Q: What does PET-OMAD-S (machine-learned potential) give for a neutral C interstitial in Re$_2$AlB$_2$ in Cmmm, No. 65 (25-site supercell, all Δμ = 0 relative to the elemental phases)?
A: The formation energy is 2.98 eV.

Q: What does PET-MAD-S 1.6 (machine-learned potential) give for AuSbTe$_2$ in R3m, No. 160 (remark: without LO-TO splitting)?
A: The highest zone-center phonon frequency is 145 cm-1.

Q: What does LDA give for neutral Pd on the Si site (site 2 of 2) in Pd$_2$Si in P31m, No. 157 (supercell size: 27 atoms)?
A: The density of states within about 0.4 eV of the Fermi level is 0.389 states/eV per atom.

Task: estimate the PBEsol result for CsRbSnF$_6$ in P3m1, No. 156.
Answer: calculated smallest direct gap 5.468 eV